DFT results

Al₂CuZr (P4/mmm) by revTPSS => density of electronic states g(E) within roughly 0.2 eV on either side of the Fermi level 0.387 states/eV per atom, Fermi-surface average of vF 5.537 10⁵ m/s
Ir₂VNb (P4/mmm) by r²SCAN => density of electronic states g(E) within roughly 0.2 eV on either side of the Fermi level 0.831 states/eV per atom, Fermi-surface average of vF 4.219 10⁵ m/s, intraband plasma frequency ωp (isotropic average) 6.215 eV, unscreened plasma energy in the basal plane 7.038 eV, ħω_p,c 4.104 eV, (ρλ)_avg over directions 7.258 10⁻¹⁶ Ω m²
Cr₂YSiP (I4mm) by r²SCAN (remark: not the ground state) => density of electronic states g(E) within roughly 0.2 eV on either side of the Fermi level 0.589 states/eV per atom, spin polarisation of the electronic states near the Fermi level -31.43 %, largest atomic spin magnetic moment 2.323 μ_B
Ag₂NiY₃ (P4/mmm) by r²SCAN => density of electronic states g(E) within roughly 0.2 eV on either side of the Fermi level 0.694 states/eV per atom, shear modulus (VRH average) 29.25 GPa, polycrystalline Young's modulus (Hill) 77.89 GPa, second-order elastic constant C11 117.1 GPa, second-order elastic constant C12 53.30 GPa, second-order elastic constant C13 59.06 GPa
ScLaYAg (P4mm) by r²SCAN (remark: doubtful: it relaxed to a cell whose proportions differ from the given one's by over 8%) => density of electronic states g(E) within roughly 0.2 eV on either side of the Fermi level 1.393 states/eV per atom, Fermi-surface average of vF 2.623 10⁵ m/s, intraband plasma frequency ωp (isotropic average) 3.948 eV, unscreened plasma energy in the basal plane 4.352 eV, ħω_p,c 2.981 eV, (ρλ)_avg over directions 11.06 10⁻¹⁶ Ω m²
MoSi₂ (P4/mmm) by HSE06 => density of electronic states g(E) within roughly 0.2 eV on either side of the Fermi level 0.291 states/eV per atom, Fermi-surface average of vF 4.113 10⁵ m/s
CuCa₂O₄ (I4/mmm), with the lattice vectors of Sr₂CuO₄ by GGA-PBEsol => density of electronic states g(E) within roughly 0.2 eV on either side of the Fermi level 0.581 states/eV per atom
PtNb₃Hf₂ (R-3m) by HSEsol => density of electronic states g(E) within roughly 0.2 eV on either side of the Fermi level 0.529 states/eV per atom
Al₂Y₆C (Fm-3m) by LAK => density of electronic states g(E) within roughly 0.2 eV on either side of the Fermi level 0.731 states/eV per atom
Ti2C (P42/mnm) by r²SCAN => density of electronic states g(E) within roughly 0.2 eV on either side of the Fermi level 0.610 states/eV per atom, intraband plasma frequency ωp (isotropic average) 3.937 eV, unscreened plasma energy in the basal plane 3.664 eV, ħω_p,c 4.431 eV, (ρλ)_avg over directions 11.39 10⁻¹⁶ Ω m², in-plane ρ0 × λ (⊥ c) 13.32 10⁻¹⁶ Ω m²
MoC (Cmcm) by r2SCAN-L => density of electronic states g(E) within roughly 0.2 eV on either side of the Fermi level 0.518 states/eV per atom, Fermi-surface average of vF 5.609 10⁵ m/s
Au₂W₃Ti₃ (R32) by GGA-PBEsol => density of electronic states g(E) within roughly 0.2 eV on either side of the Fermi level 0.979 states/eV per atom, shear modulus (VRH average) 89.35 GPa, polycrystalline Young's modulus (Hill) 235.2 GPa, second-order elastic constant C11 350.2 GPa, second-order elastic constant C12 158.7 GPa, second-order elastic constant C13 154.2 GPa
HfRu2Si2 (I4/mmm) by HSE06 => density of electronic states g(E) within roughly 0.2 eV on either side of the Fermi level 0.237 states/eV per atom
Sn₆SiC (P3m1) by r²SCAN => density of electronic states g(E) within roughly 0.2 eV on either side of the Fermi level 0.237 states/eV per atom
CuWSe₂ (P6₃mc) by LAK => density of electronic states g(E) within roughly 0.2 eV on either side of the Fermi level 0.400 states/eV per atom
TiPt5P (P4/mmm), +2.25% shear strain between [110] and [001] by HSE06 => density of electronic states g(E) within roughly 0.2 eV on either side of the Fermi level 0.402 states/eV per atom, strain energy 1.204 meV per atom, tangential stress 1.198 GPa
Ni₃Si (P6₃/mmc) by r2SCAN+SOC => density of electronic states g(E) within roughly 0.2 eV on either side of the Fermi level 0.578 states/eV per atom
SnGe₂ (Pnnm) by HSE12s => density of electronic states g(E) within roughly 0.2 eV on either side of the Fermi level 0.305 states/eV per atom
Pd₃Hf (Pm-3m) by WC => density of electronic states g(E) within roughly 0.2 eV on either side of the Fermi level 0.250 states/eV per atom, Fermi-surface average of vF 2.890 10⁵ m/s
CuSn2 (Pnnm) by r²SCAN => density of electronic states g(E) within roughly 0.2 eV on either side of the Fermi level 0.357 states/eV per atom
Ga₃La₂Sr (P4/mmm) by r²SCAN => density of electronic states g(E) within roughly 0.2 eV on either side of the Fermi level 0.572 states/eV per atom
V2Mn (I4/mmm), -1% biaxial strain in the (110) plane by optB88-vdW => density of electronic states g(E) within roughly 0.2 eV on either side of the Fermi level 0.505 states/eV per atom, Fermi-surface average of vF 5.188 10⁵ m/s, strain energy 2.792 meV per atom, mean in-plane normal stress in the tension-positive convention -3.661 GPa
Zr2InN (P63/mmc) by WC => density of electronic states g(E) within roughly 0.2 eV on either side of the Fermi level 0.415 states/eV per atom
GaHf₂C (P6₃/mmc) by MS0 => density of electronic states g(E) within roughly 0.2 eV on either side of the Fermi level 0.276 states/eV per atom